m-hafnium dioxide, C–Nb defect pair (C_O–Nb_Hf), charge -2, spin 1/2, on the O site with 4 Hf at a mean 2.20 Å, about C1 symmetry, nucleus: O with 2 Hf at 2.03 to 2.09 Å and 1 Nb at 2.10 Å, 2.1 Å from the atom with the most spin | HSE06 hybrid DFT | smallest-magnitude principal value of the ¹⁷O hyperfine tensor -2.50 MHz | ¹⁷O principal hyperfine coupling constant (middle by magnitude) 6.51 MHz | largest-magnitude principal value of the ¹⁷O hyperfine tensor 7.04 MHz | core-polarisation term of the isotropic ¹⁷O HFCC 1.22 MHz
molybdenum monophosphide (MoP) in P-6m2, vacancy-mediated migration of Ga, on Mo's site, paired with a vacancy of Mo | RPBE on r2SCAN geometries (remark: not checked against measurements; a structure wasn't relaxed in its final electronic state) | solute–vacancy binding enthalpy at 0 K (positive when the pair is bound) 0.43 eV
zirconium disilicide (ZrSi₂) in Cmcm, vacancy-mediated migration of Ga, on Si's site, paired with a vacancy of Si, axes c < a < b | optB86b-vdW on r2SCAN geometries (remark: not checked against measurements; activation energies built on it missed their lab check) | E_m in the (010) plane 1.11 eV | upper-bound activation energy for migration in three dimensions 1.79 eV | maximum saddle-point energy of the dopant-moving jumps, with the lowest dopant–vacancy pair as zero 0.79 eV
nickel disilicide (NiSi₂) in Fm-3m, Si-site Bi (Bi_Si) | optB86b-vdW on r2SCAN geometries (remark: not checked against measurements) | dissolution energy of Bi with elemental bulk Bi and Si as reference states 2.70 eV
La-doped polar orthorhombic ZrO₂ (Pca2₁) with La on 6.25% of cation sites and charge-compensating vacancies on 1.56% of O sites, (001) film at +1% biaxial strain, one quasi-random Zr30La2O63 cell, lowest unconstrained path found for polarization reversal in 32 formula units | r2SCAN+rVV10 | transition-state volume per cation 35.26 Å^3 | theoretical band-gap energy (at the transition state) 3.90 eV
the reaction AlH3(N(CH3)3)* → AlH3* + N(CH3)3* on Al/Ir-terminated IrAl(110) precovered with 2.9 PF3 per nm², 1.02 nm² cell | harmonic transition-state theory on RPBE//rev-vdW-DF2 (remark: only an estimate, as no saddle converged; may be too fast, as any rise to the separated fragments isn't counted) | log10 of the reactive sticking coefficient at 300 °C, neglecting site blocking by the layer 0.0
aqueous oxidation of the Si-Si bond of SiF-Si at a corner of a ten-atom cage cut from silicon and capped with H, as on a (111) face (a cluster model of silicon) by H2O2 with F⁻, 3 further explicit waters, etchant at 1 mol/L, its parts already together, multistep oxidation | ωB97M-V/SMD//B3LYP-D4 (remark: this method missed its lab check) | electronic energy ΔE of the prereaction complex referenced to the free reactants -24.6 kJ mol⁻¹ | electronic energy of the first transition structure (Si–O formation accompanied by 2 H transfers) measured from the reactants at infinite separation 27.1 kJ mol⁻¹ | electronic energy ΔE of the addition intermediate referenced to the free reactants -12.1 kJ mol⁻¹ | ZPE-uncorrected electronic energy of TS2 relative to separated reactants, Si-O forming, Si-Si and O-O breaking plus H transfer 28.3 kJ mol⁻¹ | electronic energy ΔE of the product complex referenced to the free reactants -537.3 kJ mol⁻¹
amorphous Ga2O3, O atom (bonded to 3 Ga; 3.87 Å from the defect) at interstitial H (charge +1; as a hydroxyl; nearest metals Ga at 2.4 Å, Ga at 2.7 Å, Ga at 3.1 Å, Ga at 3.3 Å and Ga at 3.3 Å) | r2SCAN meta-GGA (remark: not checked against measurements; a learned potential made the glass; without the cell's charged background, about 0.2 eV higher per unit of positive charge; with the core hole its sign may differ) | O 1s binding energy shift in the initial-state approximation, relative to the O mean in the pristine film 0.92 eV | change in the atom's initial-state O 1s binding energy on introducing the defect 0.24 eV
pristine Mo(110), band of the symmetric stretch of H bonded to Mo and Si (mixed with the antisymmetric stretch of H bonded to Mo and Si; 2 modes per cell) at the reacting site before the step SiH2Cl* → SiH2* + Cl* (earlier: SiH2Cl2 dissociates at its bond to Cl), 1.1 nm² cell | r2SCAN+rVV10 | contribution of the assigned motion to the band 71 %
in-plane diffusion of the B interstitial within the (110) twin boundary in MnP-type NiSi | r2SCAN meta-GGA (remark: not checked against measurements; the defect's lowest form includes an antisite, and might come apart; some host atoms leave their sites in the lowest form) | barrier height for diffusive migration along [001] 0.76 eV | barrier height for diffusive migration along [1-10] 0.76 eV | migration barrier along the easiest direction, referenced to bulk -0.19 eV | migration barrier in the easiest direction minus the bulk's, plus the segregation energy -0.75 eV
clean RuAl(110), C atom (bonded to H, 2 C and Ru; C-C 1.42 to 1.43 Å, C-Ru 2.30 Å; one of 5 alike) of intact adsorbed RuCp2, coverage 1.00 per nm² | RPBE ΔSCF on r2SCAN+rVV10 geometries (remark: its lab check passed, but had no case like this; partly dissociated, with a bond stretched by over 18%; at best metastable, as a reacted form is lower) | E_B(C 1s) (E_F = 0, calibrated to one experimental line) 284.60 eV
clean RuO₂(110) surface, ordered monolayer of the phosphonic acid C18H39O3P (R-PO(OH)2 → RPO3H* + H*, R = octadecyl, H* on a surface anion), 5.1 molecules per nm², 2 per cell | r2SCAN+rVV10 on rev-vdW-DF2 geometries (remark: not checked against measurements; r2SCAN+rVV10's magnetism here may be an artefact; not every molecule is bonded to the surface; protons moved, so the layer isn't quite the equation's product; without spin, though the layer may be magnetic) | reaction energy per molecule relative to the uncoated surface and gas-phase molecules (negative = favorable) -3.94 eV
near-interface Si dangling bond with three O back-bonds at SiO₂/Si(001), 3.1 Å into the amorphous SiO2 from interface 1, total charge 0, reaction: Si• + H2O → Si-OH + H | LC-ωPBE (remark: one path at one site in one model; the bonds that change differ from those named; the released atom ends up bonded, not free; not checked against measurements) | saddle-point energy relative to the neutral dangling bond and H₂O at infinite separation 0.35 eV | energy of the reaction-path end point relative to the neutral dangling bond and H₂O at infinite separation -1.47 eV
gaseous AsMe2(OiPr), name: isopropoxydimethylarsine | binary-encounter-Bethe (BEB) theory on Hartree-Fock orbitals with an ωB97M-V threshold (remark: this method missed its lab check) | peak electron-impact TICS 18.8 Å²
amorphous In-Ga-Zn-O (In:Ga:Zn = 2:3:1), Ga atom (bonded to 4 O at 1.83 to 1.89 Å), defect-free, quenched sample 4 | r2SCAN meta-GGA (remark: such values missed their lab check; a learned potential made the glass) | NQCC C_Q for Ga-71 11.7 MHz | electric field gradient asymmetry parameter 0.73
zinc(II) sulfide (ZnS) in F-43m, S_Zn at the S core of the 30° Shockley partial dislocation, Burgers vector 1/6⟨112⟩, line along ⟨110⟩, glide plane (111), core structure: glide set, unreconstructed, one defect per 15.2 Å of line | r2SCAN meta-GGA | nearest-neighbor distance of S at the dislocation core, charge state 0 2.04 Å | net atomic charge of S at the dislocation core from Löwdin population analysis, charge state 0 0.05 e | core-centre distance of the minimum-energy site, charge 0 3.3 Å | excess Voronoi cell volume in the defect-free core at its preferred segregation site (charge state 0) -0.4 %
interstitial H in non-crystalline Ga-Zn oxide of metal ratio Ga:Zn = 1:5, mean over sites | r2SCAN meta-GGA (remark: a learned potential made the glass; not checked against measurements; some of its traps are shallow in r2SCAN, and may ionise in a larger cell) | reaction energy ΔE for converting the hydride to OH beside two trapped electrons in the -1 charge state -0.03 eV
W atom inserted into amorphous HfO₂, mean over cells' lowest sites | PBEsol on r2SCAN geometries (remark: not checked against measurements; a learned potential made the glass; this method may prefer other sites) | transition level (+6/+5) above E_v 1.73 eV | transition level (+5/+4) above E_v 2.13 eV | transition level (+4/+3) above E_v 2.40 eV | triple donor level (+3/+2) above E_v 2.47 eV | transition level (+2/0) above E_v 2.71 eV
hydroxylated wz-ZnO(0001) (5.6 μ-OH nm⁻²), C atom (in C2H6Al; bonded to 3 H and Al; C-Al 2.02 Å) of reacted AlMe3 (split into C2H6Al (on O) and CH3 (on Zn)), coverage 0.92 per nm² | r2SCAN+rVV10 (remark: the slab has an unscreened polarization field; other products may be lower) | d_C-H 1.10 Å | vertical position with respect to the top non-H surface atom prior to adsorption 1.1 Å
shorted capacitor of monoclinic (P21/c) Hf0.5Zr0.5O2 (001) between RuAl(110) electrodes, 8 cation planes thick, ordered alloy, clamped to the polar phase's lattice, twofold axis a along the polar phase's long axis, CsCl-type RuAl strained to fit the film, abrupt single-domain model | RPBE on r2SCAN+rVV10 geometries (remark: the same calculation in HSE06 missed its lab check) | electron barrier height averaged over both interfaces 1.14 eV | E_F − E_VBM (mean of both interfaces) 2.80 eV
Ge(110), with one H on each top Ge atom, etch step (*Ge)(*GeH)GeH2 + H(g) → (*GeH)GeH3 + *Ge• (H• breaking the Ge-Ge back bond; once the site has reacted with 1 H2), 1.36 nm² cell | rev-vdW-DF2//r2SCAN+rVV10 (remark: not checked against measurements) | energy of the product relative to the separated reactants -1.63 eV
Hf in P63/mmc, B trapped at a vacancy, vacancies in equilibrium, under 1 bar each of B2H6 and H2, if no compound forms | RPBE on rescaled r2SCAN geometries (remark: not checked against measurements; a site further from the vacancy may bind it more; beyond the dilute limit, so only a formal value) | log₁₀ c_eq (dissolved B atoms per host atom, T = 800 °C) -1.8
hexagonal lanthanum(III) oxide in P-3m1, La-site Hf (Hf_La), charge +1, on the O site with 4 La at 2.37 to 2.45 Å | r2SCAN meta-GGA | net atomic charge from Bader analysis for one O atom 1.6 Å from the center of the defect -1.35 e | mean Bader charge per atom for 3 O atoms lying 2.2 Å from the defect center -1.37 e | mean Bader charge per atom for 3 La atoms lying 2.6 Å from the defect center 2.09 e | mean Bader charge per atom for 6 O atoms lying 3.8 Å from the defect center -1.41 e | mean Bader charge per atom for 2 La atoms lying 4.2 Å from the defect center 2.09 e | mean Bader charge per atom for 4 La atoms lying 4.3 Å from the defect center 2.09 e
amorphous In-Ga-Zn-O (In:Ga:Zn = 1:1:4), O atom (bonded to 1 In, 1 Ga and 1 Zn; to 1 In, 1 Ga and 2 Zn without the defect; 2.10 Å from the defect) at an O vacancy with one H 3.8 Å away (charge -1; as H on metal; the missing O was bonded to 1 In, 1 Ga and 2 Zn; the metals nearest to the vacant site are Zn at 1.6 Å, In at 1.6 Å, Zn at 2.1 Å, Zn at 2.4 Å and Ga at 2.9 Å) | HSE06 on r2SCAN geometries (remark: such values missed their lab check; a learned potential made the glass; it may ionize in a larger cell; metals trap two of the electrons, and in HSE06 such forms are almost never as stable as charge +1) | ¹⁷O quadrupolar coupling constant C_Q 3.63 MHz
γ-InSe in space group R3m with Cd on 2% of its In sites, N(Cd) = 3.4×10²⁰ cm⁻³, bulk layered crystal, periodic array of neutral dopants, site beside 3 Se and 1 In (in its layer's upper half, along z), at the undoped r2SCAN+rVV10 lattice, site symmetry 3m, no spin-orbit coupling | r2SCAN on r2SCAN+rVV10 geometries (remark: not checked against measurements; another form is close in energy, and other methods may prefer it) | relative band velocity at E_F (doped/undoped, with the dopant-array band-folding correction) 0.98 | spectral weight of the unfolded band at the Fermi surface 90 % | Cd contribution to the band at the Fermi level 2.4 % | percentage contribution of the replaced atom to the undoped band at the Fermi level 0.6 %
bond-breaking step that turns adsorbed CH₂CC into adsorbed CHCC plus hydrogen adatom on Si/Ti-terminated Ti₅Si₃(0001) | harmonic transition-state theory on optB88-vdW//rev-vdW-DF2 (remark: the same calculation in rev-vdW-DF2 missed its lab check on barriers; the program warned about an electronic state) | decadic logarithm of the forward rate coefficient in s⁻¹ at 200 °C 3.9 | decadic logarithm of the forward rate coefficient in s⁻¹ at 300 °C 5.5 | decadic logarithm of the forward rate coefficient in s⁻¹ at 400 °C 6.6 | log10 of the reverse rate coefficient in s⁻¹ per surface site at 300 °C, for unit coverages of the reacting species -4.7
single nickel adatom on tungsten (110) subjected to 1.5% in-plane biaxial compression | r2SCAN+rVV10 (remark: this method missed its lab check on metal adatoms) | E_ads (vs. isolated atom, negative = bound) -4.763 eV
α-quartz SiO2 in P3221, Ge on Si's site next to interstitial Li, charge -1 | r2SCAN meta-GGA (remark: such values missed their lab check) | O 1s binding energy shift from the defect-free crystal in the initial-state approximation, for one atom 1.4 Å from the defect centre (lower value of 2 site types at this distance) -1.80 eV | initial-state O 1s core-level binding energy shift relative to the pristine crystal for an atom 1.4 Å from the defect center (higher value of 2 inequivalent site types at that distance) -1.71 eV | initial-state chemical shift of the oxygen 1s binding energy for one atom 2.1 Å from the centre of the defect, referenced to the perfect lattice -1.99 eV | initial-state chemical shift of the oxygen 1s binding energy for one atom 2.4 Å from the centre of the defect, referenced to the perfect lattice -3.91 eV | initial-state Si 2p BE shift vs. the perfect crystal (avg. of 2 atoms, 2.9 Å from defect center) -1.19 eV | initial-state chemical shift of the oxygen 1s binding energy for one atom 3.3 Å from the centre of the defect, referenced to the perfect lattice -0.30 eV
CuAu-I ordered As₂GaIn in P-4m2, Ga-site Ru (Ru_Ga), net spin 0 μB at charge +1 and 1 μB at charge 0 | r2SCAN meta-GGA (remark: one charge would lose its carrier to a band; such energies were too low in their lab check) | vertical photoionization energy for electron emission from charge state 0 0.08 eV | photon energy of vertical emission on hole capture at charge 0, if radiative 0.22 eV
β-trisilicon tetranitride in P6₃/m, Mg–Ti defect pair (Mg_Si–Ti_Si), net spin 0 μB at charge 0 and 1 μB at charge -1, in a metastable form at charge -1 | r2SCAN meta-GGA (remark: the spin is unsure; such values missed their lab check) | E_rel (q = -1, from the q = 0 geometry) 3.14 eV
substrate-free ZrO₂ film 6 cation layers thick, cut parallel to the (100) plane of the antipolar Pbca crystal, indexed on a 10.1 × 5.3 × 5.1 Å cell, at -3% biaxial strain, bare | r2SCAN on r2SCAN+rVV10 geometries (remark: not checked against measurements; it may have no barrier to the lower form; only metastable) | specific surface energy (mean of both faces, relative to the equally strained crystal) 1.87 J/m2 | relative energy (unstrained monoclinic P21/c bulk taken as zero) 621.2 meV per cation | absolute difference in E_vac between the top and bottom surfaces 0.03 eV
InSb (F-43m) at a substitutional Si doping level of 4.5×10²⁰ cm⁻³ (Sb-site dopant fraction x = 3.12%), periodic array of neutral dopants, at the undoped r2SCAN+rVV10 lattice, no spin-orbit coupling | LAK on r2SCAN geometries (remark: not checked against measurements) | relative band velocity at E_F (doped/undoped, with the dopant-array band-folding correction) 0.99 | spectral weight of the unfolded band at the Fermi surface 99 % | Si contribution to the band at the Fermi level 1.6 % | percentage contribution of the replaced atom to the undoped band at the Fermi level 2.4 %